Calculated properties

Crystal, Symmetry, System, Functional, Remark, Result
Na2Li2CaP2, "R-3m, rhombohedral", uniaxial strain ε = -1.6% along [1-100], DFT-PBEsol, doubtful, "average ε∞ 7.804; n_avg (long-wavelength limit, mean over directions) 2.794"
Ag2PbCdCl6, "R3, rhombohedral", -, DFT-PBEsol, -, "average ε∞ 4.517; n_avg (long-wavelength limit, mean over directions) 2.125; Δn (ne − no) -0.026"
LiZrPdIn, F-43m, -, DFT-PBEsol, doubtful, "average ε∞ 21.58; κl,avg (300 K) 10.54 W/m-K; mean phonon thermal conductivity κph at 300 K, excluding phonon-isotope scattering 11.14 W/m-K; n_avg (long-wavelength limit, mean over directions) 4.645"
InGaAl3Sb5, Imm2, -, DFT-r2SCAN, doubtful, "average ε∞ 11.90; n_avg (long-wavelength limit, mean over directions) 3.450"
Fr6H2BrCl3, Cm, +3% biaxial strain in the (100) plane, SG4, -, "average ε∞ 2.742; n_avg (long-wavelength limit, mean over directions) 1.656"
CsKPt3Se4, "Fmm2, orthorhombic", -, DFT-PBEsol, doubtful, "average ε∞ 7.285; n_avg (long-wavelength limit, mean over directions) 2.699"
Sr2LuAsO6, Fm-3m, -, DFT-r2SCAN, -, "average ε∞ 3.871; n_avg (long-wavelength limit, mean over directions) 1.968; Δn (ne − no) 0.000"
ordered Mg0.25Cd0.25Zn0.5O, "P-42m, tetragonal", -, DFT-PBEsol, doubtful, "average ε∞ 5.044; κl,avg (300 K) 15.07 W/m-K; lattice contribution to the thermal conductivity normal to the c axis at 300 K 15.63 W/m-K; lattice thermal conductivity κL along c at 300 K 13.93 W/m-K; mean phonon thermal conductivity κph at 300 K, excluding phonon-isotope scattering 15.96 W/m-K; n_avg (long-wavelength limit, mean over directions) 2.246"